First-principles data

Pt2CoAl2 in I4/mmm, at the lattice parameters of Ru2CoAl2; TASK; DOS near E_F (about ±0.2 eV) 0.592 states/eV per atom; spin polarisation near the Fermi level -56.08 %; maximum spin magnetic moment on a single atom 2.023 Bohr magnetons
Mn2Co3PtNi2 in Pmm2; r²SCAN+rVV10; DOS near E_F (about ±0.2 eV) 0.588 states/eV per atom; spin polarisation near the Fermi level -46.37 %; maximum spin magnetic moment on a single atom 3.660 Bohr magnetons
VMnFe4 in F-43m, at the lattice parameters of VMoFe4; optB88-vdW (remark: doubtful); DOS near E_F (about ±0.2 eV) 0.910 states/eV per atom; spin polarisation near the Fermi level -18.85 %; maximum spin magnetic moment on a single atom 3.502 Bohr magnetons
Pd4Si in P4/nmm, shear strain of +3.6% between the [100] and [001] directions; MS1; DOS near E_F (about ±0.2 eV) 0.390 states/eV per atom